{"compound": "(102)-oriented chalcopyrite GaAs0.5P0.5 surface", "system": "terminated by Ga2AsP over Ga2AsP, from the bulk band edges", "method": "HSE06", "EA [eV]": 3.5}
{"compound": "(010)-oriented orthorhombic ordered Hg0.25Zn0.75Se surface", "space_group": "Pmn21", "system": "terminated by Zn2Se2 over Se, from the bulk band edges", "method": "HSE06", "EA [eV]": 4.5}
{"compound": "(10-1)-oriented monoclinic CuMg5O6 surface", "space_group": "C2/m", "system": "terminated by O over CuMg5O4, from the bulk band edges", "method": "HSE06", "EA [eV]": 2.1}
{"compound": "(110)-oriented cubic ordered InAs0.875P0.125 surface", "space_group": "F-43m", "system": "terminated by In4As4 over In4As3P, from the bulk band edges", "method": "r2SCAN+rVV10", "EA [eV]": 4.9}
{"compound": "(010)-oriented orthorhombic La2Fe2S5 surface", "space_group": "Cmc21", "system": "terminated by FeS2 over S, from the bulk band edges", "method": "HSE06", "EA [eV]": 4.0}
{"compound": "(101)-oriented tetragonal SrZnSbF surface", "space_group": "P4/nmm", "system": "terminated by Sr over ZnF, from the bulk band edges", "method": "r2SCAN", "EA [eV]": 2.5}
{"compound": "(01-12)-oriented rhombohedral Co2Sn3Te3 surface", "space_group": "R-3", "system": "terminated by half a layer of Sn over 2 Te, from the bulk band edges", "method": "r2SCAN", "EA [eV]": 4.1}
{"compound": "(112)-oriented tetragonal Zr3GeO8 surface", "space_group": "I-42m", "system": "terminated by 2 O over O, from the bulk band edges", "method": "r2SCAN", "EA [eV]": 3.7}
{"compound": "(10-10)-oriented trigonal Ba3Zr2TiO9 surface", "space_group": "P-3m1", "system": "terminated by half a layer of O over BaZrO, 2 O and BaZrO, from the bulk band edges", "method": "HSE06", "EA [eV]": 3.1}
{"compound": "Sr2Ca(BO3)2", "space_group": "C2/m", "system": "(001) surface, ending in Sr over 2 O, from the bulk band edges", "method": "r2SCAN", "EA [eV]": 0.2}
{"compound": "orthorhombic LaInO3", "space_group": "Pnma", "system": "(100) surface, ending in 2 O over LaO, from the bulk band edges", "method": "r2SCAN", "EA [eV]": 2.6}
{"compound": "(101)-oriented orthorhombic CaY2O4 surface", "space_group": "Pnma", "system": "terminated by O (out of YO) over O, Y (out of YO) and Ca, from the bulk band edges", "method": "HSE06", "EA [eV]": 1.3}
{"compound": "(001)-oriented triclinic Na2MnP2O7 surface", "space_group": "P-1", "system": "terminated by NaO over P, from the bulk band edges", "method": "HSE06", "EA [eV]": -0.1}
{"compound": "Ba2VO(PO4)2", "space_group": "C2/c", "system": "(110) surface, ending in O over O and BaO, from the bulk band edges", "method": "HSE06", "EA [eV]": 2.2}
{"compound": "(102)-oriented tetragonal Ag2GaBS4 surface", "space_group": "I-4", "system": "terminated by 2 S over Ag2GaBS, from the bulk band edges", "method": "r2SCAN", "EA [eV]": 3.9}
{"compound": "(001)-oriented orthorhombic BiMnS2Cl surface", "space_group": "Pnma", "system": "terminated by Bi over SCl, from the bulk band edges", "method": "HSE06", "EA [eV]": 2.5}
{"compound": "(011)-oriented orthorhombic BaSbF5 surface", "space_group": "Pbcm", "system": "terminated by F over F, F, F and SbF, from the bulk band edges", "method": "HSE06", "EA [eV]": 1.3}
{"compound": "(10-4)-oriented monoclinic KNdGeS4 surface", "space_group": "P21", "system": "terminated by K (out of K2Nd2Ge2) over S, half a layer of K2Nd2Ge2, 3 S, S, 3 S, KNd2Ge2 (out of K2Nd2Ge2) and 3 S, from the bulk band edges", "method": "r2SCAN+rVV10", "remark": "4f levels left out", "EA [eV]": 1.6}
{"compound": "(110)-oriented cubic Rb2B12H12 surface", "space_group": "Fm-3", "system": "terminated by H (out of B2H3) over 2 H, B, B2H2 (out of B2H3) and B2H, from the bulk band edges", "method": "HSE06", "EA [eV]": 1.4}
{"compound": "(10-10)-oriented trigonal BaGe4O9 surface", "space_group": "P321", "system": "terminated by O over O and BaGe2O, from the bulk band edges", "method": "HSE06", "EA [eV]": 4.0}
{"compound": "(001)-oriented monoclinic C12H6Br2Cu2FeN8 surface", "space_group": "C2/c", "system": "terminated by H over H, from the bulk band edges", "method": "HSE06", "EA [eV]": 3.0}
{"compound": "(01-12)-oriented α-GaPO4 surface", "space_group": "P3121", "system": "terminated by O over O, from the bulk band edges", "method": "r2SCAN", "EA [eV]": 3.0}
{"compound": "zinc-blende CdTe", "space_group": "F-43m", "system": "(100) surface, ending in half a plane of Cd over Te, from the bulk band edges", "experiment": "CdTe (zinc blende, F-43m): electron affinity = 4.3 eV", "method": "r2SCAN+rVV10", "EA [eV]": 4.2}
{"compound": "(10-14)-oriented rhombohedral LiRuF6 surface", "space_group": "R-3", "system": "terminated by F over F, from the bulk band edges", "method": "HSE06", "EA [eV]": 7.0}
{"compound": "(010)-oriented monoclinic AgBi3S5 surface", "space_group": "C2/m", "system": "terminated by AgBi3S5 over AgBi3S5, from the bulk band edges", "method": "HSE06", "EA [eV]": 4.1}
{"compound": "(11-1)-oriented monoclinic ordered BeGeAs0.5P1.5 surface", "space_group": "C2", "system": "terminated by BeP over GeP, from the bulk band edges", "method": "r2SCAN", "EA [eV]": 4.4}
{"compound": "GeO2", "space_group": "Pna21", "system": "(100) surface, ending in O over Ge, O and O, from the bulk band edges", "method": "r2SCAN", "EA [eV]": 4.0}
{"compound": "(100)-oriented cubic Cs3Co(NO2)6 surface", "space_group": "Fm-3", "system": "terminated by half a layer of Cs over 2 O, from the bulk band edges", "method": "r2SCAN+U", "EA [eV]": 2.4}
{"compound": "Nb2Ir2InSb", "space_group": "I-42d", "system": "(101) surface, ending in NbSb over Ir, from the bulk band edges", "method": "HSE06", "EA [eV]": 3.5}
{"compound": "(101)-oriented chalcopyrite CuGaS2 surface", "system": "terminated by S over Ga, S and Ga, from the bulk band edges", "method": "HSE06", "EA [eV]": 3.9}
{"compound": "(111)-oriented cubic Ru2HfSi surface", "space_group": "Fm-3m", "system": "terminated by half a layer of Hf over Ru, from the bulk band edges", "method": "r2SCAN", "EA [eV]": 2.5}
{"compound": "(100)-oriented orthorhombic MnTiSb2O8 surface", "space_group": "Cmmm", "system": "terminated by 2 O over MnTiSb2O4, from the bulk band edges", "method": "r2SCAN+U", "EA [eV]": 5.5}